Simulation summary

rVV10 predicts that a manganese substitutional on hafnium in 1T-hafnium disulfide (sublattice concentration 1/9) has a ΔE_sub of 3.53 eV. OFR2 predicts that a silver substitutional on ruthenium in Ir1 Ru1 Si2 Sr1 [I-4m2, no. 119] (sublattice concentration 1/5) (remark: doubtful: it includes the strain energy of another functional's geometry) has a ΔE_sub of 1.50 eV. PBEsol gives Al substituting for Zn in Mg3Cd2ZnS6 [P3m1] (1 in 4) a ΔE_sub of 0.58 eV. HSE06 gives a cadmium substitutional on aluminum in L21 Co2FeAl (sublattice concentration 1/8) (remark: doubtful: it includes the strain energy of another functional's geometry) a ΔE_sub of 2.60 eV.